First-principles data

Q: What does PBE give for V substituting for W (site 2 of 3) in WMoN2 [P3m1] (11.1% V)?
A: The length of lattice vector a is 2.947 Å, the lattice constant c is 18.88 Å, the average bond length at the dopant site (4 nearest neighbors) is 1.965 Å and the ΔV_atom/V_atom is -0.389 %.

Q: What does PBEsol give for Te-site P (site 1 of 2) in Cu4SeTe3 [P-6m2, #187] (1 in 12)?
A: The length of lattice vector a is 4.067 Å, the lattice constant c is 10.36 Å, the average bond length at the dopant site (6 nearest neighbors) is 2.464 Å and the ΔV_atom/V_atom is -2.152 %.

Task: estimate the PBEsol result for ZnP2 [I4122].
Answer: length of lattice vector a 7.217 Å, lattice constant c 4.151 Å, ρ 3.912 g/cm³, mean nearest-neighbour distance 2.274 Å and mean Zn–neighbor distance (4 nearest neighbors) 2.422 Å
In the lab, ZnP2 (phase not stated) shows a density of 3.51 g/cm³.

Task: estimate the PBEsol result for Li substituting for Ag in rock-salt AgCl [Fm-3m] (1 in 16).
Answer: length of lattice vector a 5.430 Å, average bond length at the dopant site (6 nearest neighbors) 2.640 Å and ΔV_atom/V_atom -0.779 %

Task: estimate the PBEsol result for PdNiSi2 [P21/m, #11].
Answer: length of lattice vector a 5.351 Å, b-axis lattice constant 3.389 Å, lattice constant c 5.839 Å, ρ 6.941 g/cm³, mean nearest-neighbour distance 2.327 Å and ∠(a, c) of the conventional cell 90.46 deg

Task: estimate the r2SCAN result for K2PtCl4 [P4/mmm, #123].
Answer: length of lattice vector a 7.032 Å and lattice constant c 4.126 Å
When it is measured, a = 7, c = 4.14 Å (H1_5 type).

Task: estimate the PBEsol result for As-site Se (next to 2 Ga and 2 In) in In2Ga3PAs4 [I-4m2, #119] (25% Se).
Answer: length of lattice vector a 4.155 Å, lattice constant c 29.19 Å, average bond length at the dopant site (4 nearest neighbors) 2.634 Å and ΔV_atom/V_atom 3.736 %

Q: What does PBEsol give for Co-site Zn in TiMoCo [Ima2, #46] (1 in 8)?
A: The length of lattice vector a is 4.795 Å, the b-axis lattice constant is 5.861 Å, the lattice constant c is 5.928 Å, the average bond length at the dopant site (10 nearest neighbors) is 2.546 Å and the ΔV_atom/V_atom is 1.173 %.

Task: estimate the PBEsol result for an ultrathin sheet of Cr3AlO4Cl4.
Answer: length of lattice vector a 3.807 Å, b-axis lattice constant 6.310 Å and thickness t measured between outermost atomic centres 5.032 Å

Q: What does PBEsol give for MgCdSSe [Pmm2, #25]?
A: The length of lattice vector a is 4.168 Å, the b-axis lattice constant is 4.169 Å and the lattice constant c is 17.54 Å.

Task: estimate the PBEsol result for Hg substituting for Al in Ga3AlO6 [R3] (1 in 4).
Answer: length of lattice vector a 5.013 Å, lattice constant c 13.49 Å, average bond length at the dopant site (6 nearest neighbors) 2.225 Å and ΔV_atom/V_atom 3.835 %

Q: What does rev-vdW-DF2 give for ZrPtSSe3 [P3m1, #156]?
A: The length of lattice vector a is 3.705 Å and the lattice constant c is 11.21 Å.

Task: estimate the r2SCAN result for B-site P in hexagonal ReB2 [P63/mmc, #194] (25% P).
Answer: length of lattice vector a 3.023 Å, lattice constant c 7.762 Å, average bond length at the dopant site (3 nearest neighbors) 2.003 Å and ΔV_atom/V_atom 12.38 %

Q: What does PBE give for HfZrSi2 [Pmc21, #26]?
A: The length of lattice vector a is 3.797 Å, the b-axis lattice constant is 5.285 Å, the lattice constant c is 6.957 Å, the ρ is 7.754 g/cm³, the mean nearest-neighbour distance is 2.600 Å and the min. internuclear distance is 2.474 Å.

Q: What does PBEsol give for Ta-site Na in TaWMoN3 [P3m1, #156] (1 in 4)?
A: The length of lattice vector a is 2.877 Å, the lattice constant c is 8.553 Å, the average bond length at the dopant site (6 nearest neighbors) is 2.288 Å and the ΔV_atom/V_atom is -0.227 %.

Task: estimate the PBEsol result for Zn6S4SeTe [P3m1, #156].
Answer: length of lattice vector a 3.900 Å and lattice constant c 19.23 Å